Calculated properties

Task: estimate the hybrid DFT (HSE06) result for Ag at the Au position (5-fold site) in Sr2Au3Zn4Al in C222, No. 21 (1 in 9) (remark: doubtful: the cells may differ in a second way, such as a distortion that only some of them made, so their differences needn't come from the stated change).
Answer: energy of substitution 0.80 eV

Q: What does DFT (r2SCAN) give for Fe substituting for Ge in Ba2GeSe4 in P21/m (1 in 4)?
A: The energy of substitution is 0.62 eV.

Q: What does DFT (r2SCAN) give for Al at the Sn position in YRh2Sn in I4/mmm, No. 139 (1 in 8)?
A: The energy of substitution is -0.32 eV.

Q: What does TM give for P at the O position (site 6 of 7) in PbZr3O7 in P2_1/m, No. 11 (1 in 28) (remark: doubtful: it includes the strain energy of another functional's geometry)?
A: The energy of substitution is 7.79 eV.

Task: estimate the DFT (PBEsol) result for Fe at the Mn position (next to 12 Ni) in Mn2CoNi5 in P4/mmm, No. 123 (1 in 8).
Answer: energy of substitution -0.03 eV

Task: estimate the DFT (r2SCAN) result for Cl substituting for O (site 2 of 3) in CsTaP2O8 in C2/m (1 in 24).
Answer: energy of substitution 3.48 eV

Task: estimate the DFT (r2SCAN) result for Ca at the Mg position in Mg3RhPd2Ga3 in P-62m, No. 189 (1 in 9).
Answer: energy of substitution -0.14 eV

Q: What does OFR2 give for Zn substituting for Al (site 2 of 4) in Hf3NbAl8 in Cm (1 in 24) (remark: doubtful: it includes the strain energy of another functional's geometry)?
A: The energy of substitution is -0.23 eV.

Q: What does hybrid DFT (HSE06) give for In at the Mg position in MgZnSe2 in I-42d, No. 122 (1 in 8) (remark: doubtful: it includes the strain energy of another functional's geometry)?
A: The energy of substitution is 2.71 eV.

Task: estimate the vdW-DF-cx result for Te at the Se position in W3MoS6Se2 in Imm2, No. 44 (1 in 4) (remark: doubtful: it includes the strain energy of another functional's geometry).
Answer: energy of substitution 0.92 eV

Q: What does DFT-LDA give for Cd at the Al position in V6AlSn in Pm-3, No. 200 (1 in 4) (remark: doubtful: it includes the strain energy of another functional's geometry)?
A: The energy of substitution is 1.67 eV.

Q: What does PET-OMAD-S (machine-learned potential) give for P at the Te position in Ir2AuTe4 in Fd-3m, No. 227 (1 in 32)?
A: The energy of substitution is 0.19 eV.

Task: estimate the hybrid DFT (HSE06) result for Sn at the Mg position (13-fold site) in Mg6PtGa2 in P31m, No. 157 (1 in 36) (remark: doubtful).
Answer: energy of substitution 0.27 eV

Task: estimate the MS-B86bl result for Ga at the Au position in In2Au2Sn in P-3m1, No. 164 (1 in 12) (remark: doubtful: it includes the strain energy of another functional's geometry).
Answer: energy of substitution 0.53 eV

Q: What does r2SCAN+D4 give for Ag at the Si position (site 2 of 3) in silica (SiO2) in C2/m, No. 12 (1 in 12) (remark: doubtful: it includes the strain energy of another functional's geometry)?
A: The energy of substitution is 12.78 eV.

Q: What does DFT (PBEsol) give for K at the Ba position in BaTaSe3 in P6_3/mmc, No. 194 (1 in 6)?
A: The energy of substitution is 1.61 eV.

Task: estimate the PET-OMat-S (machine-learned potential) result for Ti substituting for Al (site 2 of 3) in In2Ga3Al3P8 in Pm (1 in 6).
Answer: energy of substitution 0.71 eV

Q: What does DFT (PBEsol) give for Al at the Ga position in Hf2Mn3Ga in P6_3/mmc, No. 194 (1 in 6)?
A: The energy of substitution is 0.11 eV.

Task: estimate the DFT (PBEsol) result for Bi at the Te position in manganese telluride (MnTe) in I-4m2, No. 119 (1 in 16).
Answer: energy of substitution 2.02 eV

Task: estimate the r2SCAN+rVV10 result for As at the Si position in HfNi2Si2 in I4/mmm, No. 139 (1 in 18).
Answer: energy of substitution 0.58 eV

Task: estimate the PET-OMat-S (machine-learned potential) result for Ag at the In position (next to 4 Au, 3 Sb and 3 Sn) in Au4In3SnSb4 in Cm, No. 8 (1 in 9).
Answer: energy of substitution 0.02 eV

Q: What does r2SCAN+D3(BJ) give for P at the S position (next to 3 Bi) in Bi3SbS3Te3 in Cm, No. 8 (1 in 9)?
A: The energy of substitution is 1.85 eV.

Q: What does DFT (r2SCAN) give for Ga at the Ge position in BaNi3Ge2 in P6_3/mmc, No. 194 (1 in 12)?
A: The energy of substitution is 0.29 eV.

Task: estimate the WC result for As at the Bi position in K4ZnBi2 in C222_1, No. 20 (1 in 8) (remark: doubtful: it includes the strain energy of another functional's geometry).
Answer: energy of substitution -0.25 eV